Pd2Si (space group P-62m), r2SCAN structure by r²SCAN => mean Fermi velocity 7.74 ×10⁵ m/s
W2C (space group P-31m), Al migration by the vacancy mechanism, on W's site, paired with a vacancy of W by r²SCAN (remark: this method missed its lab check) => activation energy of diffusion at a fixed vacancy concentration 2.66 eV
H⁺ release on reaction of aqueous [OsO₄(OH)]⁻ with H₂O to form [OsO₄(OH)₂]²⁻ by ωB97M-V/SMD//B3LYP-D4 with 12 explicit outer waters (remark: this method missed its lab check; the method's mean absolute error on like measurements is 1.6 log units) => pKa at 25 °C 15.6, standard Gibbs energy of reaction at 25 °C 89.2 kJ/mol
wurtzite Ga₀.₇₅Sc₀.₂₅N with 4.17% In on the cation sublattice, stress-free, one quasi-random Ga34Sc12In2N48 cell by LDA (remark: the same calculation in HSE06 missed its lab check) => calculated band gap (counting any defect levels) 2.43 eV
gas-phase dissociation NMe3 → CH2NMe2 + H, parent molecule: trimethylamine by B2GP-PLYP-D3(BJ)//ωB97X-D3(BJ) (remark: not checked against measurements) => bond dissociation energy at 0 K 3.79 eV
4H-CSi, F interstitial next to a Si-site vacancy (Fᵢ–V_{Si}), 4H polytype, charge 0, spin 3/2, on the hexagonal site of Si, about Cs symmetry, nucleus: C with 3 Si at 1.83 to 1.84 Å, with the most spin, mean of 3 alike by DD-PBE0 on HSE06 geometries (remark: a state with opposed spins is lower; not HSE06's ground state) => isotropic ¹³C hyperfine coupling a 32.2 MHz, axial ¹³C hyperfine coupling b (A∥ = a + 2b) 21.9 MHz, net spin on the atom (in its Voronoi cell) 0.723 electrons
CCCC adsorbed on Al/Rh-terminated RhAl(110) by rev-vdW-DF2 => shortest bond from adsorbate C to surface Rh 2.08 Å, shortest bond from adsorbate C to surface Al 2.13 Å, longest C-C bond length within the adsorbate 1.38 Å
the reaction Ti(C2H5)Br3* + H* → TiBr3* + C2H6* on Al-terminated Al3Ti(110) by harmonic transition-state theory on RPBE//rev-vdW-DF2 => log10 of the forward rate constant in s⁻¹ (200 °C, per site at unit coverages) 7.5, log10 of the forward rate constant in s⁻¹ (300 °C, per site at unit coverages) 8.6, log10 of the forward rate constant in s⁻¹ (400 °C, per site at unit coverages) 9.4
MgO (space group Fm-3m), in tension along [111], other stresses relaxed by r²SCAN => lowest phonon frequency (over a small supercell's wavevectors without the translations, negative if imaginary, at 15% tensile strain) 3.98 THz
individual Cu ad-atom on Cu(111) whose topmost layer has one in four atoms replaced by Sb by transition-state theory on r2SCAN+rVV10 (remark: not checked against measurements; the added element's arrangement is assumed) => rate per path of hopping in the easiest direction (25 °C) 7.2e+07 s⁻¹, rate per path of hopping in the easiest direction (100 °C) 5.6e+08 s⁻¹, rate per path of hopping in the easiest direction (250 °C) 5.8e+09 s⁻¹, rate per path of hopping in the easiest direction (400 °C) 2.1e+10 s⁻¹
(2×1) phase of Cl-covered Si(001), neutral Ga atom on Si's site, 2.36 nm² cell by HSE06-D3(BJ)//r2SCAN+rVV10 (remark: r2SCAN+rVV10 missed its lab check; its electronic state is in doubt) => segregation energy from the ninth atomic layer to the top atomic layer (negative if favourable) -0.12 eV, segregation energy from the ninth atomic layer to the second atomic layer (negative if favourable) 0.02 eV, segregation energy from the ninth atomic layer to the third atomic layer (between the dimer rows) (negative if favourable) -0.12 eV, segregation energy from the ninth atomic layer to the third atomic layer (under a dimer row) (negative if favourable) 0.15 eV, segregation energy from the ninth atomic layer to the fourth atomic layer (between the dimer rows) (negative if favourable) -0.08 eV, segregation energy from the ninth atomic layer to the fourth atomic layer (under a dimer row) (negative if favourable) 0.09 eV
an isolated pair of neutral P and Ga atoms, lowest electronic state found, positive if the Ga end is positive by scalar-relativistic r2SCAN => dipole moment (1.1 Å apart) 0.80 D, dipole moment (1.2 Å apart) 1.11 D, dipole moment (1.3 Å apart) 1.44 D, dipole moment (1.4 Å apart) 1.77 D, dipole moment (1.5 Å apart) 2.06 D, dipole moment (1.6 Å apart) 2.32 D
a free-standing (110) film of 6 cation layers cut from tetragonal (P42/nmc) HfO2, indexed on a 3.6 × 3.6 × 5.2 Å cell, at +3% biaxial strain, bare, held to its symmetry by HSE06 on r2SCAN+rVV10 geometries (remark: not checked against measurements) => energy of the equally strained crystal that it was cut from relative to the bulk monoclinic (P21/c) phase without strain 223.6 meV per cation
InGaZnO₄ with an amorphous structure, O atom (bonded to 1 Ga and 3 Zn; 3.35 Å from the defect) at interstitial H (charge -1; as a hydroxyl; nearest metals Ga at 2.4 Å, Ga at 2.5 Å, Ga at 2.7 Å, In at 2.8 Å and Ga at 2.9 Å) by LAK on r2SCAN geometries (remark: such values missed their lab check; a learned potential made the glass; it may ionize in a larger cell; metals trap two of the electrons, and in HSE06 such forms are almost never as stable as charge +1) => quadrupole coupling C_Q of ¹⁷O -3.14 MHz
reaction SnH₂(NH₂)₂(g) → SnH(NH₂)₂(g) + H(g) by r2SCAN-D4//ωB97X-D3(BJ) (remark: not checked against measurements) => bond dissociation energy at 0 K 2.84 eV
subsurface interstitial H under the ferromagnetic Ni(111) surface, 2.1 H atoms/nm², most stable site 2.15 to 4.3 Å deep by RPBE on rescaled rev-vdW-DF2 geometries (remark: the same calculation in rev-vdW-DF2 missed its lab check on pure metals) => absorption energy (H taken from gaseous ½ H2, negative if exothermic) 0.28 eV, energy relative to H on the surface 0.66 eV
Nd-doped, O-deficient tetragonal ZrO₂ (P42/nmc) with Nd on 6.25% of cation sites and compensating vacancies on 1.56% of O sites, stress-free, one quasi-random Zr30Nd2O63 cell by LDA (remark: not checked against measurements; the cell is held, and may deform if free) => mean optical permittivity 5.53
amorphous Al₂O₃ with 7.2×10¹⁴ OH/cm², reaction O-H* + AlMe2(OiPr) → O-AlMe2* + iPrOH (AlMe2(OiPr) = isopropoxodimethylaluminium) at a full inhibitor layer of acetylacetone (enol) (bound by Hacac + OH* → C5H7O2* + H2O; 3.6 per nm²), 1.11 nm² cell, gas at 10 Pa by transition-state theory on optB88-vdW//r2SCAN+rVV10 (remark: not checked against measurements; one patch of a glass that a learned potential made; the slab has a lower form; with estimated vibrations) => log10 of the net rate per site in s⁻¹, ignoring competing reactions (150 °C) -12.6, log10 of the net rate per site in s⁻¹, ignoring competing reactions (250 °C) -8.3, log10 of the net rate per site in s⁻¹, ignoring competing reactions (350 °C) -7.3
Ta (space group Im-3m) by PBEsol on rescaled r2SCAN geometries (remark: not checked against measurements) => bulk ballistic conductance per area at 300 K (along [110]) 1.79 ×10¹⁵ S/m²
a-SiO₂ surface, OH coverage 4.1 nm⁻², reaction O-H* + (O)2GaEt* → (O)3Ga* + C2H6 (later ligand exchange; following O-H* + GaEt3 → O-GaEt2* + C2H6 and then O-H* + O-GaEt2* → (O)2GaEt* + C2H6; the grafted Ga is bonded to two O of the surface), 1.45 nm² cell by r2SCAN+rVV10 (remark: may be largely strain; one patch of a glass that a learned potential made) => length of the new Ga-O bond in the product 1.79 Å
acid dissociation [Ni(OH)₂(H₂O)₄] ⇌ [Ni(OH)₃(H₂O)₃]⁻ + H⁺ in water by PBE0-D3(BJ)/SMD//B3LYP-D4 with 12 explicit outer waters (remark: the same calculation in ωB97M-V/SMD missed its lab check; the method's mean absolute error on like measurements is 2.2 log units) => pKa at 25 °C 9.9
Rh (space group Fm-3m), freestanding 0.8-nm-diameter nanowire oriented along the [111] direction, 24 atoms per repeat by r²SCAN (remark: magnetic here, unlike the bulk, perhaps spuriously) => largest atomic magnetic moment 0.72 μB, lowest atomic magnetic moment (negative if opposed to the largest) 0.04 μB, net sum of the atomic magnetic moments (per 24-atom cell) 8.72 μB
diamond cubic Si (space group Fd-3m), Te on Si's site, net spin 0 μB at charge +2 and 1 μB at charge +1 by DD-r2SCAN (remark: such values missed their lab check) => relaxation energy (charge +2, from the geometry of charge +1) 0.03 eV, Huang Rhys factor (charge +2, from the geometry of charge +1) 0.80, effective phonon energy (charge +2, along the +2/+1 configuration coordinate) 38 meV, relaxation energy (charge +1, from the geometry of charge +2) 0.03 eV, Huang Rhys factor (charge +1, from the geometry of charge +2) 0.80, effective phonon energy (charge +1, along the +2/+1 configuration coordinate) 37 meV
amorphous oxide with a metal composition of In:Ga:Zn = 1:3:6, O atom (bonded to 3 Ga and 1 Zn; to 2 Ga and 1 Zn without the defect; 3.00 Å from the defect) at interstitial H (charge -1; as H on metal; nearest metals Zn at 1.6 Å, Ga at 2.4 Å, Zn at 2.8 Å, Zn at 2.9 Å and Zn at 3.0 Å) by HSE06 on r2SCAN geometries (remark: such values missed their lab check; a learned potential made the glass; usually not the lowest form at this charge) => quadrupole coupling C_Q of ¹⁷O -3.00 MHz
AlN(0001) with 3/4 ML NH₂ and 1/4 ML NH₃ on the top-layer Al atoms, reaction N-H* + Ru(EtCp)(NC4H4) → N-Ru(NC4H4)* + EtCpH (Ru(EtCp)(NC4H4) = (ethylcyclopentadienyl)(pyrrolyl)ruthenium), 1.00 nm² cell, gas at 10 Pa by transition-state theory on rev-vdW-DF2//r2SCAN+rVV10 (remark: this method missed its lab check on sticking probabilities; a higher saddle may lie on the way; a lower path may exist; a structure isn't fully relaxed; crowded by its periodic images; the polar slab has an unscreened field; with estimated vibrations) => log10 of the net rate per site in s⁻¹, ignoring competing reactions (150 °C) -22.5, log10 of the net rate per site in s⁻¹, ignoring competing reactions (250 °C) -18.2, log10 of the net rate per site in s⁻¹, ignoring competing reactions (350 °C) -15.3, log10 of the net rate per site in s⁻¹, ignoring competing reactions (450 °C) -13.4
CH₃N/HfN(100) with mixed Hf/N termination by rev-vdW-DF2 (remark: the program warned about an electronic state) => shortest bond from adsorbate N to surface Hf 1.86 Å, C-H bond length within the adsorbate 1.11 Å, C-N bond length within the adsorbate 1.42 Å
bare (110) face of molybdenum, H2O adsorbed on a full inhibitor layer of aniline (bound by aniline → C6H6N* + ½ H2; 2.6 per nm²), 1.54 nm² cell by r2SCAN+rVV10 (remark: this method missed its lab check on layers' densities and losses) => molecular adsorption energy (negative if bound) -0.29 eV
gas-phase dissociative electron attachment e⁻ + GaMe(NH2)2 → Ga(NH2)2⁻ + CH3 by r2SCAN-D4//ωB97X-D3(BJ) (remark: not checked against measurements) => thermochemical threshold energy at 0 K 1.73 eV
amorphous oxide with a metal composition of In:Ga:Zn = 1:2:1, In atom (neighbours O at 2.13, 2.19, 2.28, 2.43 and 2.61 Å; nearest metal Ga at 2.98 Å; 2.55 Å from the defect) with the most spin in its sphere at an O vacancy holding one H (charge 0; as H on metal; the missing O was bonded to 3 In and 1 Ga; nearest metals Ga at 2.2 Å, In at 2.4 Å, In at 2.5 Å, In at 2.6 Å and Zn at 3.1 Å) by r²SCAN (remark: not checked against measurements; a learned potential made the glass; it may ionize in a larger cell; this method's Ga and In couplings were 30 to 70% too small in two measured radicals; the isotropic part lacks core polarization; this form is never the stable one in HSE06) => isotropic ¹¹⁵In hyperfine coupling 7073 MHz, principal ¹¹⁵In hyperfine value (smallest in size) 7019 MHz, principal ¹¹⁵In hyperfine value (middle in size) 7029 MHz, principal ¹¹⁵In hyperfine value (largest in size) 7171 MHz
the aqueous equilibrium [AuBr2(H2O)2]⁺ + Br⁻ ⇌ [AuBr3(H2O)] + H2O by ωB97M-V/SMD//B3LYP-D4 with 12 explicit outer waters (remark: this method missed its lab check; the method's mean absolute error on like measurements is 1.8 log units) => log10 of the binding constant at 25 °C 5.9, standard Gibbs energy of reaction at 25 °C -33.9 kJ/mol
gas-phase EI fragmentation pathway MnF₂ + e⁻ → MnF + F⁺ + 2e⁻ by ωB97M-V//ωB97X-D3(BJ) (remark: not checked against measurements) => thermochemical threshold energy at 0 K 23.01 eV
SiF4 adsorbed on hydroxylated monoclinic ZrO2(-111), with 4.5 bridging OH per nm², coverage 0.75 per nm², intact by HSE06-D3//r2SCAN+rVV10 (remark: not checked against measurements; a bond of the surface opens) => adsorption energy (negative if bound) -2.60 eV